DFT results

YFBr2, sheet
functional: HSE06
VBM depth below vacuum: 8.28 eV

Bi2PoSe2 [R3m], sheet, 1 layer
functional: rVV10
orientationally averaged effective hole mass (harmonic average): 0.160 m0

Pd2Ni [C2/m, No. 12], (001)-oriented surface, t_film = 11.6 Å
functional: r²SCAN
electronic DOS in a window of about ±0.2 eV centered on the Fermi energy: 0.789 states/eV per atom
degree of spin polarisation around EF: -64.59 %
highest spin moment of any atom: 1.109 μ_B

Mn2Rh6B [Fm-3m, No. 225], (111)-oriented surface, t_film = 13.4 Å
functional: PBEsol+DMFT
largest lasting magnetic moment of any d shell in the paramagnetic regime: 4.148 μ_B
largest unscreened (instantaneous) d-shell local moment: 4.226 μ_B

Ta2Ni3Al [P6_3/mmc, No. 194], (10-10)-oriented surface, t_film = 8.4 Å
functional: PBEsol
theoretical energy band gap: 0.00 eV

Ta3TiC2Sn2 [P3m1, No. 156], (11-20)-oriented surface, t_film = 8.0 Å
functional: PBEsol
theoretical energy band gap: 0.00 eV

LaNi2SbN [Cmcm, No. 63]
functional: r²SCAN+rVV10
volume per atom: 16.1 Å3/atom

ordered In0.5GaAl0.5S3 [C2/c, No. 15], (001)-oriented surface, t_film = 12.4 Å
functional: HSE06
theoretical direct band gap: 2.582 eV

CoAg2Cu3 [P-3m1]
functional: r²SCAN
enthalpy of formation: 0.20 eV atom⁻¹

InGa14Al9N15P9 [P31m]
functional: r²SCAN+SOC
electronic DOS in a window of about ±0.4 eV centered on the Fermi energy: 0.055 states/eV per atom

NiNb2S6 [C2/m, No. 12]
functional: rVV10
electronic DOS in a window of about ±0.4 eV centered on the Fermi energy: 0.205 states/eV per atom

Mg3La3PdIn2, (10-10) slab, thickness: approx. 13 Å, indexing: ordered cell, substitution: Al for outermost In
functional: HSE06
theoretical energy band gap: 0.00 eV

Cs2MnSnTe4 [Fddd, No. 70], (001)-oriented surface, t_film = 19.0 Å
functional: HISS
electron affinity (EA): 3.23 eV

VPtS4 [C2/m, No. 12]
functional: v2-sregTM
electronic DOS in a window of about ±0.4 eV centered on the Fermi energy: 0.336 states/eV per atom
degree of spin polarisation around EF: 51.79 %
highest spin moment of any atom: 1.092 μ_B

K2PdS2 [Cmc2_1, No. 36], (010)-oriented surface, t_film = 5.7 Å
functional: PBEsol
VBM depth below vacuum: 2.80 eV

Ti4AuIn3 [P4/mmm, No. 123], (110)-oriented surface, t_film = 4.2 Å
functional: HSE06
electronic DOS in a window of about ±0.2 eV centered on the Fermi energy: 0.869 states/eV per atom